First-principles data

Q: What does EAM (force field) give for orthorhombic Fe4Ni3Pt2 (space group Imm2, orthorhombic)?
A: The frequency of the lowest Γ-point optical mode (negative values denote imaginary frequencies) is 92.31 cm^-1.

Q: What does r2SCAN give for orthorhombic Sc3Mn2IrSnGe2 (space group Amm2, orthorhombic)?
A: The density of states N(E) averaged over approximately EF ± 0.2 eV is 0.408 states/eV per atom, the spin polarization ratio near the Fermi energy is -6.27 % and the maximum site-projected spin moment is 3.483 μB.

Task: estimate the r2SCAN result for orthorhombic Au2Ag6Bi (space group Immm, orthorhombic) (shear strain of +1.5% between the [100] and [001] directions).
Answer: ⟨dNN⟩ 2.849 Å, shortest Au nearest-neighbour distance 2.902 Å and longest Au–X distance (X = first-shell neighbor) 3.093 Å

Task: estimate the MACE-MPA-0 (machine-learned potential) result for cubic Sc2Pt6B (space group Fm-3m, cubic) (remark: doubtful: the cell is unstable against strain in DFT).
Answer: polycrystalline longitudinal sound velocity 4.220 km/s, polycrystalline shear wave velocity 1.782 km/s and Debye temperature derived from elastic moduli 241.3 K

Q: What does PBEsol give for a 2D form of BiSb3SeTe5 (uniaxially strained in-plane by +2%, normal to a shortest lattice vector) (remark: doubtful)?
A: The VBM depth below vacuum is 5.00 eV.

Task: estimate the PET-OMat-S+D3(BJ) (machine-learned potential) result for rhombohedral In3GaTe2Se2 (space group R3m, rhombohedral) (biaxially strained by -2.4% in the (0001) plane).
Answer: E_strained − E_unstrained 8.385 meV atom⁻¹ and mean biaxial stress (tension positive) -1.884 GPa

Task: estimate the PET-OMat-S (machine-learned potential) result for tetragonal FePt2Cd (space group P4/mmm, tetragonal).
Answer: E_f -0.27 eV/atom

When FeIr3 (Pm-3m) is measured, a = 3.792 Å (chengdeite) and the density is 19.3 g/cm³ (chengdeite, X-ray density).
Task: estimate the PBEsol result for FeIr3 (space group Pm-3m).
Answer: a 3.769 Å, crystal density 19.62 g/cm^3, ⟨dNN⟩ 2.665 Å, shortest Ir nearest-neighbour distance 2.665 Å and longest Ir–X distance (X = first-shell neighbor) 2.665 Å

Q: What does OFR2 give for cubic GeTe (space group Pm-3m, cubic)?
A: The density of states N(E) averaged over approximately EF ± 0.2 eV is 0.638 states/eV per atom and the mean magnitude of the group velocity on the Fermi surface is 9.546 10⁵ m/s.

Task: estimate the MACE-MPA-0 (machine-learned potential) result for Ba2ZnBi2 (space group Ibam) (-1.2% uniaxial strain along [010]).
Answer: E_strained − E_unstrained 0.917 meV atom⁻¹ and uniaxial normal stress (compression negative) -0.640 GPa

Task: estimate the r2SCAN+D3(BJ)-ATM result for Ca6SO2F6 (space group P-31m) (remark: doubtful).
Answer: hole effective mass (harmonic mean over directions) 1.945 mₑ

Task: estimate the mBEEF result for cubic LiZrPdIn (space group P-43m, cubic).
Answer: density of states N(E) averaged over approximately EF ± 0.4 eV 0.296 states/eV per atom